Computed values

gas-phase ion-pair formation e⁻ + SiH3(NMe2) → SiH2(NMe2)⁺ + H⁻ + e⁻ / CCSD(T)//ωB97X-D3(BJ) (remark: not checked against measurements) / 0 K thermochemical limit for the reaction: 9.29 eV
gas-phase DI channel e⁻ + SnCl₂(NH₃) → 2e⁻ + SnCl(NH₃)⁺ + Cl / PBE0-D3(BJ)//ωB97X-D3(BJ) (remark: not checked against measurements) / 0 K thermochemical limit for the reaction: 10.30 eV
F⁻ formation from gaseous SnFI by electron-induced ion-pair dissociation, leaving SnI⁺ / B2GP-PLYP-D3(BJ)//ωB97X-D3(BJ) (remark: not checked against measurements) / 0 K thermochemical limit for the reaction: 8.51 eV
gas-phase dissociative electron attachment e⁻ + tBuSH → tBu + SH⁻, parent molecule: tert-butanethiol / B2GP-PLYP-D3(BJ)//ωB97X-D3(BJ) (remark: not checked against measurements) / 0 K thermochemical limit for the reaction: 0.78 eV
I⁻ formation from gaseous SnH₃I by electron-induced ion-pair dissociation, leaving SnH₃⁺ / PBE0-D3(BJ)//ωB97X-D3(BJ) (remark: not checked against measurements) / 0 K thermochemical limit for the reaction: 7.44 eV
dissociative (e,2e) reaction of gas-phase CCl₃I leading to neutral CCl₃ and the I⁺ ion / CCSD(T)//ωB97X-D3(BJ) / 0 K thermochemical limit for the reaction: 11.89 eV
the gas-phase dissociative electron attachment e⁻ + BCl2(O2CH) → BCl2 + O2CH⁻ / ωB97M-V//ωB97X-D3(BJ) (remark: not checked against measurements) / 0 K thermochemical limit for the reaction: 2.21 eV
gas-phase ion-pair formation e⁻ + BH2(NHtBu) → BH(NHtBu)⁺ + H⁻ + e⁻ / r2SCAN-D4//ωB97X-D3(BJ) (remark: not checked against measurements) / 0 K thermochemical limit for the reaction: 9.94 eV
gas-phase dissociative electron attachment e⁻ + GaEt2Cl → GaEt2 + Cl⁻ / r2SCAN-D4//ωB97X-D3(BJ) (remark: not checked against measurements) / 0 K thermochemical limit for the reaction: 1.12 eV
gas-phase dissociative ionization e⁻ + TeCl(NEtMe) → Te(NEtMe) + Cl⁺ + 2 e⁻ / PBE0-D3(BJ)//ωB97X-D3(BJ) (remark: not checked against measurements) / 0 K thermochemical limit for the reaction: 15.72 eV
the gas-phase dissociative ionization e⁻ + Co(allyl)(CO)2 → Co(CO)2 + allyl⁺ + 2 e⁻ / PBE0-D3(BJ)//ωB97X-D3(BJ) (remark: not checked against measurements) / 0 K thermochemical limit for the reaction: 10.62 eV
gas-phase dipolar dissociation e⁻ + Mo(C₂H₄)(CO)₅ → Mo(CO)₅⁻ + C₂H₄⁺ + e⁻ / r2SCAN-D4//ωB97X-D3(BJ) (remark: not checked against measurements) / 0 K thermochemical limit for the reaction: 9.22 eV